DFT results

1. TiNbC₂ in P4/mmm: AM05 DOS within ~0.2 eV of EF 0.324 states/eV per atom, average band velocity magnitude at EF 6.185 10⁵ m/s
2. TaNb2C3 in P-6m2: LDA DOS within ~0.2 eV of EF 0.785 states/eV per atom
3. GeGa2S4 in R-3m, at 8 GPa: rev-vdW-DF2 DOS within ~0.2 eV of EF 0.163 states/eV per atom
4. Ag₂In₂Si in Cm, at a pressure of 4 GPa: LDA DOS within ~0.2 eV of EF 0.344 states/eV per atom
5. PdNi₂ in P6₃/mmc: TPSS DOS within ~0.2 eV of EF 1.799 states/eV per atom, spin polarization near the Fermi level -78.58 %, largest local magnetic moment (spin contribution) 0.834 μ_B
6. CrMnO₄ in Cmmm: LAK DOS within ~0.2 eV of EF 0.204 states/eV per atom, spin polarization near the Fermi level -99.97 %, largest local magnetic moment (spin contribution) 2.666 μ_B
7. TaNbAsP in Imm2, +0.5% biaxial strain in the (100) plane: r²SCAN (remark: doubtful: the k-mesh, or the interpolation on it, may be too coarse) DOS within ~0.2 eV of EF 0.137 states/eV per atom
8. HfTaSe₄ in P2/m, +2.4% biaxial strain parallel to (100): LAK DOS within ~0.2 eV of EF 0.360 states/eV per atom
9. Hf₂Zr₂N₃ in R3m, -1.5% biaxial strain parallel to (101̄0): AM05 DOS within ~0.2 eV of EF 0.535 states/eV per atom
10. Pd₃Fe in Pm3̄m, in the Ni₃Fe lattice: GGA-PBE DOS within ~0.2 eV of EF 0.971 states/eV per atom, average band velocity magnitude at EF 3.219 10⁵ m/s, spin polarization near the Fermi level -47.24 %, polycrystalline shear modulus in the Voigt-Reuss-Hill approximation 165.5 GPa, Young's modulus E in the Hill approximation 453.9 GPa, elastic stiffness constant C11 699.0 GPa
11. HfMo₃N₄ in P3̄m1, -4.5% (0001) biaxial strain, out-of-plane dimension fixed: GGA-PBEsol DOS within ~0.2 eV of EF 0.321 states/eV per atom, elastic strain energy 111.0 meV per atom, mean in-plane stress σ∥ (positive = tensile) -42.89 GPa
12. AlInSe₂Te in R3m: vdW-DF-C09 DOS within ~0.2 eV of EF 0.258 states/eV per atom
13. Ti₆AlBSb in P6̄: GGA-PBE DOS within ~0.2 eV of EF 0.658 states/eV per atom
14. SbTe₃ in R3m: LAK DOS within ~0.2 eV of EF 0.555 states/eV per atom, average band velocity magnitude at EF 8.314 10⁵ m/s
15. Ir₂N in P6₃/mmc: LAK DOS within ~0.2 eV of EF 0.920 states/eV per atom
16. Ta₅CN₄ in R3̄m, at a pressure of 4.5 GPa: GGA-PBE DOS within ~0.2 eV of EF 0.370 states/eV per atom
17. CrFeB8 in C2/m: LDA (remark: doubtful) DOS within ~0.2 eV of EF 0.117 states/eV per atom
18. NbRh in Pmma: AM05 DOS within ~0.2 eV of EF 1.022 states/eV per atom, average band velocity magnitude at EF 3.989 10⁵ m/s
19. Sc3CoB2C2 in Imm2, +1% biaxial strain in the (010) plane: LDA DOS within ~0.2 eV of EF 0.649 states/eV per atom
20. ordered InP₀.₅Sb₀.₅ in R3̄m: GGA-PBEsol DOS within ~0.2 eV of EF 0.468 states/eV per atom, average band velocity magnitude at EF 8.108 10⁵ m/s
21. Hf₂Au₃In₃ in Amm2: RPBE DOS within ~0.2 eV of EF 0.527 states/eV per atom
22. D022 VNi₃: GGA-PBE DOS within ~0.2 eV of EF 0.699 states/eV per atom, average band velocity magnitude at EF 2.631 10⁵ m/s, direction-averaged Drude plasma frequency 3.744 eV, basal-plane Drude plasma energy ħω_p 3.801 eV, Drude ħω_p (c-axis component) 3.628 eV, mean ρ0 × λ over crystal directions 12.05 10⁻¹⁶ Ω m²
23. V₅CN₄ in R3̄m, at a pressure of 6 GPa: GGA-PBEsol DOS within ~0.2 eV of EF 0.709 states/eV per atom
24. Ti₂Mo₃Ni in Cm, at a pressure of 6 GPa: GGA-PBEsol DOS within ~0.2 eV of EF 1.118 states/eV per atom
25. Pt2PdNiSi4 in Pm: AM05 DOS within ~0.2 eV of EF 0.282 states/eV per atom
26. rock-salt YS in Fm-3m: GGA-PBEsol DOS within ~0.2 eV of EF 0.458 states/eV per atom, average band velocity magnitude at EF 8.675 10⁵ m/s
27. MoReS₂Te₂ in P6̄m2: LDA DOS within ~0.2 eV of EF 0.377 states/eV per atom
28. GaAl₆ in C2/m: revPBE+D3(BJ) (remark: doubtful: the k-mesh, or the interpolation on it, may be too coarse) DOS within ~0.2 eV of EF 0.391 states/eV per atom
29. Ti₂AlN₃ in P3̄m1: LAK DOS within ~0.2 eV of EF 0.265 states/eV per atom
30. NaCl-type WN: GGA-PBE DOS within ~0.2 eV of EF 0.668 states/eV per atom, energy relative to wurtzite 402.7 meV per atom
31. NbLi in Pm3̄m: GGA-PBE DOS within ~0.2 eV of EF 0.663 states/eV per atom, average band velocity magnitude at EF 4.694 10⁵ m/s
32. Ta₂InC in P6₃/mmc: LAK DOS within ~0.2 eV of EF 0.403 states/eV per atom